r2SCAN meta-GGA run on Li2PbO3 (C2/c) finished: wavenumber of the most intense infrared band = 353 1/cm, maximum IR mode intensity = 531 km/mol, total integrated IR intensity = 3967 km/mol, frequency of the highest polar LO mode = 592 1/cm
r²SCAN+rVV10 and r²SCAN run on Al2SbP (I-42d) finished: wavenumber of the most intense infrared band = 417 1/cm, maximum IR mode intensity = 681 km/mol, total integrated IR intensity = 1614 km/mol, frequency of the highest polar LO mode = 452 1/cm
r²SCAN+U and HSE06 run on Sr3ZrV2O9 (C2) finished: wavenumber of the most intense infrared band = 265 1/cm, maximum IR mode intensity = 2738 km/mol, total integrated IR intensity = 24750 km/mol, frequency of the highest polar LO mode = 843 1/cm
r²SCAN and HSE06 run on monoclinic AgRuS2O8 (C2/m) finished: wavenumber of the most intense infrared band = 883 1/cm, maximum IR mode intensity = 3833 km/mol, total integrated IR intensity = 9957 km/mol, frequency of the highest polar LO mode = 1282 1/cm
r²SCAN and HSE06 run on Ag2CuAuF6 (P-1) finished: wavenumber of the most intense infrared band = 480 1/cm, maximum IR mode intensity = 461 km/mol, total integrated IR intensity = 1928 km/mol, frequency of the highest polar LO mode = 550 1/cm
r2SCAN meta-GGA run on titanite-type CaSi2O5 finished: wavenumber of the most intense infrared band = 856 1/cm, maximum IR mode intensity = 1211 km/mol, total integrated IR intensity = 6965 km/mol, frequency of the highest polar LO mode = 1053 1/cm
r²SCAN+U and HSE06 run on orthorhombic MnS2O4As2F12 (Fdd2) finished: wavenumber of the most intense infrared band = 1326 1/cm, maximum IR mode intensity = 392 km/mol, total integrated IR intensity = 4818 km/mol, frequency of the highest polar LO mode = 1338 1/cm
r²SCAN+rVV10 and r²SCAN run on BiSb3S6 (P21/m) finished: wavenumber of the most intense infrared band = 102 1/cm, maximum IR mode intensity = 3137 km/mol, total integrated IR intensity = 8525 km/mol, frequency of the highest polar LO mode = 348 1/cm
r²SCAN+rVV10 and r²SCAN run on 1T-SnSe2 (P-3m1) finished: wavenumber of the most intense infrared band = 147 1/cm, maximum IR mode intensity = 734 km/mol, total integrated IR intensity = 787 km/mol, frequency of the highest polar LO mode = 259 1/cm
r2SCAN meta-GGA run on rhombohedral K2GeI6O18 (R-3) finished: wavenumber of the most intense infrared band = 666 1/cm, maximum IR mode intensity = 5128 km/mol, total integrated IR intensity = 18569 km/mol, frequency of the highest polar LO mode = 833 1/cm
r2SCAN meta-GGA run on monoclinic InYBaO4 (P2_1/c) finished: wavenumber of the most intense infrared band = 294 1/cm, maximum IR mode intensity = 922 km/mol, total integrated IR intensity = 5326 km/mol, frequency of the highest polar LO mode = 647 1/cm
r2SCAN meta-GGA run on Zr2Pt2AlBi (I-42d) finished: wavenumber of the most intense infrared band = 171 1/cm, maximum IR mode intensity = 334 km/mol, total integrated IR intensity = 1174 km/mol, frequency of the highest polar LO mode = 293 1/cm